Computed values

crystal	space group	case	functional	remark	result	experimental value
Ni3Pt0.5Al0.5	No. 221	chemically disordered alloy	r2SCAN meta-GGA	-	average sphere-integrated spin moment magnitude per Ni atom 0.60 Bohr magnetons; average sphere-integrated spin moment magnitude per Pt atom 0.28 Bohr magnetons	-
Ge3O4	P42/mbc	(110) surface, ending in Ge over O, from the bulk band edges	r2SCAN meta-GGA	-	electron affinity χ 2.38 eV	-
BaZnGa2Si (112)	No. 44	terminated by Si over BaZnGa	r2SCAN meta-GGA	-	vacuum work function 3.69 eV	-
Ti2Ir2BiAs	No. 6	oxygen substituting for arsenic (O_As), crystallographic site 1b, atomic coordinates (0.12, 0.5, 0.88)	r2SCAN with HSE06 band edges	further charges may be stable	number of unpaired electrons per defect of charge 0 1; number of unpaired electrons per defect of charge -1 0.00; number of unpaired electrons per defect of charge -2 1; number of unpaired electrons per defect of charge -3 0.00	-
HfZrO4	No. 7	yttrium–gallium defect pair (Y_Hf–Ga_Hf), alloy in an ordered configuration	r2SCAN meta-GGA	the host may rearrange around Ga_Hf–Y_Hf(+2); the host may rearrange around Ga_Hf(+1); the host may rearrange around Y_Hf(+1)	binding energy of the complex for Ga_Hf• + Y_Hf• -> (Ga_Hf–Y_Hf)•• (energy released on pairing) 0.46 eV	-
TlMoO2(PO4)	No. 70	(111)-oriented surface, terminated by O over O and TlO, from the bulk band edges	r2SCAN meta-GGA	-	valence band maximum below the vacuum level 7.86 eV	-
U2HfS6	No. 12	-	r2SCAN+rVV10	-	single-layer total magnetization 4 μB per formula unit; monolayer thickness between outermost atomic centers 2.82 Å; bulk interlayer spacing 5.82 Å; shortest interatomic distance between layers 3.71 Å	-
zinc-blende MgSe	F-43m	-	r2SCAN+rVV10 with HSE06 band edges	-	p-type doping limit above the VBM 0.36 eV; n-type Fermi-level limit below the conduction band edge -0.71 eV	-
Cu2CdGeTe0.4Se3.6	No. 121	chemically disordered alloy	HSE06 hybrid DFT	-	calculated VBM–CBM gap 0.83 eV	-
Sr2Mn2O5 (100)	No. 55	terminated by O (out of SrO) over Mn, Sr (out of SrO) and O, from the bulk band edges	r2SCAN+U	-	valence band maximum below the vacuum level 4.26 eV	-
MnTi2O4 (001)	No. 88	terminated by half a plane of Mn over 2 O, from the bulk band edges	HSE06 hybrid DFT	-	electron affinity χ 3.01 eV	-
Rb2PuI6	No. 2	-	r2SCAN+rVV10	-	energy above the convex hull 13 meV/atom; cohesive energy 2.98 eV atom⁻¹; calculated density 4.96 g/cm³; SOC-corrected formation energy -1.418 eV atom⁻¹	-
Sr2YOsO6	P21/c	(010) surface, ending in O over O and Sr	r2SCAN meta-GGA	-	surface energy σ 1.45 J/m2	-
HoNiSi2 (131)	No. 63	terminated by Ni over Si	r2SCAN meta-GGA	-	average surface stress (f_xx + f_yy)/2 (positive in tension) 1.2 N/m	-
TlI	Cmcm	-	r2SCAN+rVV10	-	formation enthalpy -0.72 eV atom⁻¹	formation enthalpy -124.2 kJ/mol (298 K)
Bi2O3	No. 14	tin substituting for bismuth (Sn_Bi), 4e (0.21, 0.59, 0.07), under optimal growth conditions for forming this defect	r2SCAN with HSE06 band edges	-	E_form (E_F at midgap) 1.66 eV	-